amorphous phase of InGaZnO4 (270 K/ps quench), Zn atom (neighbours O at 1.89, 1.91, 1.93 and 2.08 Å; nearest metal Ga at 2.78 Å; 4.06 Å from the defect) at an O vacancy (charge +1; the missing O was bonded to 2 In and 1 Ga; nearest metals Ga at 1.8 Å, In at 2.0 Å, In at 2.5 Å, Ga at 3.5 Å and In at 3.5 Å) | HSE06 on r2SCAN geometries (remark: a learned potential made the glass; this form is never the stable one in HSE06) | atomic s spin population ρs in the PAW sphere: 0.002 electrons | p contribution to the atom's net spin in its projector augmented-wave (PAW) sphere: 0.003 electrons | d component of the site-projected spin magnetisation (PAW sphere): 0.001 electrons
holes self-trapped as a peroxide in the +2 charge state in amorphous indium gallium oxide (In:Ga atomic ratio 1:5), on atoms within a few Å of an O site at the top of the valence band, originally bonded to Ga at 1.77 Å, Ga at 1.79 Å, Fermi level at the conduction band minimum, against the perfect film | DD-PBE0 (remark: a learned potential made the glass; not checked against measurements, and a related check on crystals missed; one site in one model) | charged-state formation energy (q = +2): 5.41 eV